| Crystal | Space group | System | Theory | Result |
|---|---|---|---|---|
| Pt2YSi2 | I4/mmm | treated as non-magnetic | r2SCAN meta-GGA | density 10.09 g/cm³; cohesive energy 6.03 eV/atom; states at Fermi level 0.316 per eV per atom |
| FeNaKO3 | Cmcm | - | r2SCAN+U | density 3.29 g/cm³; energy above competing phases 41 meV/atom |
| Ni3KP2 | P63/mmc | - | r2SCAN meta-GGA | density 4.82 g/cm³; energy above competing phases 48 meV/atom; cohesive energy 4.10 eV/atom; states at Fermi level 0.31 per eV per atom |
| MoSi2N4 | P63/mmc | - | r2SCAN+D4 | density 4.86 g/cm³ |
| CaMgPb | F-43m | - | r2SCAN meta-GGA | density 4.85 g/cm³; energy above competing phases 80 meV/atom; cohesive energy 2.70 eV/atom |
| LuNa5O4 | C2 | - | r2SCAN meta-GGA | density 3.85 g/cm³; energy above competing phases 82 meV/atom; cohesive energy 4.06 eV/atom |
| RuV3O8 | C2/m | - | r2SCAN+U | density 5.26 g/cm³; energy above competing phases 16 meV/atom |
| AgNa2I4 | P-1 | - | r2SCAN meta-GGA | density 4.22 g/cm³; cohesive energy 2.32 eV/atom |
| FeCuRbF7 | C2 | - | r2SCAN+U | density 3.78 g/cm³; energy above competing phases 11 meV/atom |
| CrOF | Pnma | - | r2SCAN+U | density 4.33 g/cm³; energy above competing phases 91 meV/atom |
| Fe2BaNaO6 | C2/m | - | r2SCAN meta-GGA | density 4.50 g/cm³; energy above competing phases 99 meV/atom; cohesive energy 4.73 eV/atom |
| MoHg2P2S2 | P3m1 | - | r2SCAN meta-GGA | density 6.70 g/cm³; energy above competing phases 26 meV/atom; cohesive energy 3.14 eV/atom |
| OsSrB | P4/mmm | - | r2SCAN meta-GGA | density 7.63 g/cm³; energy above competing phases 873 meV/atom; cohesive energy 4.75 eV/atom; states at Fermi level 0.69 per eV per atom |
| CaAuSn | Imm2 | - | r2SCAN meta-GGA | density 8.20 g/cm³; energy above competing phases 6 meV/atom; cohesive energy 3.72 eV/atom; states at Fermi level 0.33 per eV per atom |
| Mg3TeS2 | Pnma | - | r2SCAN meta-GGA | density 2.72 g/cm³; energy above competing phases 53 meV/atom; cohesive energy 3.64 eV/atom |
| Al3PdNi | P3m1 | - | r2SCAN meta-GGA | density 5.55 g/cm³; energy above competing phases 21 meV/atom; cohesive energy 4.61 eV/atom; states at Fermi level 0.23 per eV per atom |
| NbVC2 | I41/amd | - | r2SCAN meta-GGA | density 6.80 g/cm³; energy above competing phases 102 meV/atom; cohesive energy 7.10 eV/atom; states at Fermi level 0.40 per eV per atom |
| Bi2S11 | Pmn21 | - | r2SCAN meta-GGA | density 3.13 g/cm³; energy above competing phases 52 meV/atom; cohesive energy 2.96 eV/atom |
| AlZrRu2 | Fm-3m | - | r2SCAN meta-GGA | density 8.69 g/cm³; energy above competing phases 3 meV/atom; cohesive energy 6.21 eV/atom; states at Fermi level 0.82 per eV per atom |
| MgLa5 | P-62m | - | r2SCAN meta-GGA | density 5.72 g/cm³; cohesive energy 3.57 eV/atom; states at Fermi level 1.47 per eV per atom |
| Tl2Bi3O4Br3 | P4/mmm | - | r2SCAN+rVV10 | density 8.38 g/cm³; energy above competing phases 0 meV/atom; cohesive energy 3.57 eV/atom |
| Mn3CaBa3O9 | P-6m2 | - | PBE+U | density 5.48 g/cm³ |
| AlZrF6 | P-1 | - | r2SCAN meta-GGA | density 3.56 g/cm³; energy above competing phases 114 meV/atom; cohesive energy 5.55 eV/atom |
| Eu2CaH6 | P-6 | - | r2SCAN+rVV10 | density 5.13 g/cm³; energy above competing phases 7 meV/atom; cohesive energy 3.04 eV/atom |